* ZrSn2S6 (C2/m), sheet, 1 layer: PBE+D3(BJ) theoretical band gap 1.0 eV
* Cs2Mg2Br3I3 (P-6m2), Ag dopant on a Mg site, on 1 of 6 sublattice sites: hybrid DFT (HSE06) theoretical largest gap near EF 3.886 eV, theoretical energy of the lowest unoccupied state relative to the highest occupied state 0.301 eV, total spin moment ms of the cell 1 Bohr magnetons, highest spin moment of any atom 0.170 Bohr magnetons
* Sr2PbMgNb2O9 (P-3m1): MACE-MPA-0 (machine-learned potential) formation energy per atom -2.7 eV atom⁻¹
* W2SeTe3 (Pm): r2SCAN+D3(BJ) a 6.252 Å, cell length b 3.431 Å, c lattice constant 13.97 Å, angle between the a and c axes of the conventional cell 90.04 degrees
* Pb2GeSi9C12 (P3m1): GFN1-xTB (tight binding) arithmetic mean of the Voigt and Reuss shear moduli 116.7 GPa, Young's modulus (Voigt–Reuss–Hill average) 289.5 GPa, max. Γ phonon freq. (computed cell) 734.4 cm-1, excess enthalpy over a mechanical mixture of P-43m PbSi3C4 and P-43m GeSi3C4 -7.210 meV/atom, νH 0.240, polycrystalline longitudinal sound velocity 8.219 km/s
* orthorhombic MoO3, two-dimensional (2D) nanosheet, 2 layers thick: r2SCAN+rVV10 CBM depth below vacuum 6.7 eV; vs experimental value: MoO3 (Pnma): electron affinity = 6.4 eV
* In4GaBP3As3 (Cm): DFT (LDA) formation energy per atom -0.1 eV atom⁻¹
* (11-20) GaAlNP surface (P3m1), t_film = 3.5 Å: MS2 CBM depth below vacuum 3.1 eV
* Li3Al2 (R-3m), Fe substituting for Al, under +1% of biaxial strain in the (0001) plane ({111} on the underlying cubic axes), 1 in 14: r2SCAN+rVV10 (remark: doubtful: it includes the strain energy of another functional's geometry) substitution energy E_sub 1.6 eV
* HfZrO4 (P21), (001) surface, 15.6 Å film: HSE06@PBE VBM depth below vacuum 5.7 eV
* (100) Mn2Sb surface (P4/nmm), t_film = 3.9 Å: DFT (PBEsol) (remark: not the ground state) net magnetization 2.2 Bohr magnetons per atom
* Bi2TeSe (P3m1), Cl substituting for Te (site 3 of 3), 1 in 9: SevenNet-0+D3(BJ) (machine-learned potential) substitution energy E_sub -0.9 eV
* MnBi2Te4 (R-3m): SCAN net magnetization 0.7 Bohr magnetons per atom
* (010) β-ZrSi surface, t_film = 4.9 Å: DFT (PBE) vacuum work function 3.2 eV
* (100) OsSnS surface (Pmn21), t_film = 7.6 Å: DFT (PBE) CBM depth below vacuum 4.3 eV
* EuO (Fm-3m), (001) surface, 5.1 Å film: DFT (PBEsol) highest spin moment of any atom 6.679 Bohr magnetons
* Mg2CdZnO4 (P4/mmm), N dopant on an O site (next to 2 Cd and 4 Mg), on 1 of 16 sublattice sites: HSEsol theoretical energy of the lowest unoccupied state relative to the highest occupied state 0.745 eV, total spin moment ms of the cell 1 Bohr magnetons, highest spin moment of any atom 0.458 Bohr magnetons
* (010) GaAl2P2As surface (Imm2), t_film = 11.8 Å: DFT (PBEsol) (remark: doubtful: it includes the strain energy of another functional's geometry) specific surface energy 1.0 J/m²
* InI, (010)-oriented slab, thickness ≈ 12 Å, Na substituted for the outermost In: HSE06@PBE theoretical smallest valence-to-conduction band gap at the same k-point 1.908 eV
* baddeleyite (ZrO2), (001) face, t_film = 5.2 Å: DFT (LDA) (remark: doubtful: it includes the strain energy of another functional's geometry) specific surface energy 1.6 J/m²; vs experimental value: ZrO2 (monoclinic, P21/c): mean surface energy = 3.4 J/m² (surface enthalpy, anhydrous surface, averaged over facets, calorimetry on nanoparticles)
* NaLiSeS (P3m1): DFT (PBE) formation energy per atom -0.8 eV atom⁻¹
* GeSi4 (Imma), Bi dopant on a Ge site, on 1 of 6 sublattice sites: PET-OMat-S (machine-learned potential) substitution energy E_sub 1.6 eV
* (110) L10 NiZn surface, t_film = 3.8 Å: vdW-DF2 vacuum work function 4.2 eV
* RbLuSe2 (R-3m), (11-20) surface, 4.2 Å film: PBE+D3(BJ) CBM depth below vacuum 2.5 eV